Calculated properties

Ti atom inserted into amorphous SiO2, total cell charge 0, mean over cells of the lowest-energy site by DFT (r2SCAN) (remark: this method missed its lab check; a learned potential made the glass) => nearest-neighbor distance of Ti 1.88 Å
Si (elemental silicon) (Fd-3m), Ti_i at the core of the undissociated 60° dislocation, Burgers vector 1/2⟨110⟩, line along ⟨110⟩, glide plane (111), core structure: glide set, with a 5/7 ring and its core atoms paired along the line, one defect per 15.4 Å of line by DFT (r2SCAN) => shortest bond length of Ti at the dislocation core in the +1 charge state 2.50 Å, Löwdin atomic charge of Ti at the dislocation core (defect charge state +1) 0.75 e, m_Hirshfeld(Ti) at the dislocation core, q = +1 0.76 μ_B, lowest-energy site to core center distance (q = +1) 2.2 Å, excess Voronoi volume of its most stable site in the clean dislocation core, for charge state +1 7.1 %